DFT results

Compound  System  Functional  Remark  Energy gained on bringing a Hf vacancy from far away to a neighbouring site [eV]  Excess activation energy of vacancy-mediated hopping over Hf's own (hop barrier difference less vacancy binding) [eV]
Bi atom occupying an Hf site in amorphous Hf41Si11N48  averaged over sites  r2SCAN meta-GGA  not checked against measurements; a learned potential made the glass; only 2 sites gave a value; sites were chosen for an easy hop of the host's atom  -0.38  -0.40
Rh atom occupying an Hf site in amorphous Hf41Si11N48  averaged over sites  PBEsol on r²SCAN geometries  not checked against measurements; a learned potential made the glass; some hops don't start from their lowest state; only 1 site gave a value; sites were chosen for an easy hop of the host's atom  -0.46  -0.54